Calculated properties

tetragonal Ti3C2N [I4/mmm] was studied in r2SCAN meta-GGA, where its cell volume per atom equals 9.9 Å^3/atom.
Within PET-OMat-S (machine-learned potential), cubic MgZrRuRh [F-43m] is found to have a cell volume per atom of 16.3 Å^3/atom.